Calculated properties

Within GFN1-xTB (tight binding), titanium dioxide(B) (+3% biaxial strain in the (001) plane, other dimensions held) (remark: doubtful) is found to have an electron band mass of 2.88 m_e. In experiments on unstrained TiO2 (anatase, I41/amd), the electron mass is 1 m_e (smallest effective mass, slightly oxygen-deficient).

Within GGA-PBE, NaLaW2Se8 [I-4] is found to have an electron band mass of 0.96 m_e.

Within r2SCAN+rVV10, Se (selenium) [P3121, trigonal] (-1.5% biaxial strain in the (0001) plane) is found to have an electron band mass of 0.18 m_e.

Within rev-vdW-DF2, SnGe3Se2S2 [Pm, monoclinic] (+3% biaxial strain in the (001) plane) is found to have an electron band mass of 0.29 m_e.

Within GGA-PBEsol, AgZn2GaS4 [Pmn21, orthorhombic] is found to have an electron band mass of 0.15 m_e.

Within LDA, Ta2O5 (tantala) [Cmmm, orthorhombic] (remark: doubtful) is found to have an electron band mass of 0.38 m_e.

Within LAK, α-tin monoselenide [Pnma, orthorhombic] (+0.5% uniaxial strain along [100]) (remark: doubtful: the k-points may have missed a band edge, or a crossing of bands) is found to have an electron band mass of 0.22 m_e.

Within r2SCAN+SOC, SnWO5 [Pmc21, orthorhombic] (-1% uniaxial strain along [001]) is found to have an electron band mass of 1.26 m_e.

ordered SnS1.5Se0.5 [Pmc21, orthorhombic] (+2.4% uniaxial strain along [010], other dimensions held) was studied in PBE+D3(BJ), where its electron band mass equals 0.34 m_e.

SnGe3S4 [Cm] was studied in GGA-PBE (remark: doubtful: the gap is so narrow that the bands may be inverted), where its electron band mass equals 0.19 m_e.

wurtzite aluminum nitride was studied in r2SCAN+D4, where its electron band mass equals 0.31 m_e.

LaScSi2O7 [C2, monoclinic] was studied in GGA-PBE (remark: doubtful), where its electron band mass equals 2.54 m_e.

ordered Si0.5Ge0.5 [P21/m, monoclinic] (+1% biaxial strain in the (001) plane) was studied in GGA-PBEsol (remark: doubtful), where its electron band mass equals 0.26 m_e.

Within rSCAN, PbFCl-type BaFCl is found to have an electron band mass of 0.55 m_e.

Within GLLB-SC, InGa2P3 [I-4m2] (+6.75% shear strain between [100] and [001]) is found to have an electron band mass of 0.20 m_e.

Within r2SCAN+rVV10, BaSrZr2O6 [P4/mmm] (+3.6% shear strain between [100] and [001]) (remark: doubtful: the result may have an error that comes from the set-up or the analysis) is found to have an electron band mass of 0.51 m_e.

Within mBJ, Al2BN3 [P3m1, trigonal] is found to have an electron band mass of 0.39 m_e.

WSSe [Cm, monoclinic] (+1.6% biaxial strain in the (100) plane, other dimensions held) was studied in PBE+D3(BJ) (remark: doubtful), where its electron band mass equals 0.51 m_e.

Within GGA-PBE, ZrSiO4 [P4/nbm] (remark: doubtful) is found to have an electron band mass of 2.07 m_e.

Within GGA-PBE, In3YAl2N6 [Cm, monoclinic] is found to have an electron band mass of 0.15 m_e.

BiScAl2O6 [I-42m, tetragonal] was studied in GLLB-SC, where its electron band mass equals 0.40 m_e.

BaSrTi2O6 (BST50) [R3m, rhombohedral] (-2.4% biaxial strain in the (0001) plane) was studied in GGA-PBE, where its electron band mass equals 0.87 m_e.

ordered Mg0.5Zn0.5O [Pm, monoclinic] was studied in GLLB-SC, where its electron band mass equals 0.34 m_e.

Within GLLB-SC, erniggliite (Tl2As2SnS6) (+2.4% biaxial strain in the (0001) plane) is found to have an electron band mass of 0.40 m_e.

Within GGA-PBEsol, K2TaNbO6 [Pm] (-4.5% biaxial strain in the (001) plane) is found to have an electron band mass of 0.43 m_e.

Within GGA-PBE, ZnSiN2 (zinc silicon nitride) [P21/c, monoclinic] (-1% biaxial strain in the (001) plane) is found to have an electron band mass of 0.32 m_e.

Within GGA-PBE, ScPb2NbO6 [Pmm2, orthorhombic] (-3% biaxial strain in the (010) plane) (remark: doubtful) is found to have an electron band mass of 0.77 m_e.

scheelite-type KO4I was studied in r²SCAN, where its electron band mass equals 0.74 m_e.

Within GLLB-SC, MoSSe [P-6m2, hexagonal] is found to have an electron band mass of 0.59 m_e.

Ba2ZrSnO6 [Fm-3m] (+2.4% shear strain between [001] and [110]) was studied in GGA-PBEsol (remark: doubtful), where its electron band mass equals 0.46 m_e.

Within GFN1-xTB (tight binding), a sheet of Mo2SeS3 (+2.4% uniaxial strain along a shortest lattice vector) is found to have an electron band mass of 0.54 m_e.

MgPb2O3 [P4mm, tetragonal] was studied in rev-vdW-DF2 (remark: doubtful), where its electron band mass equals 0.49 m_e.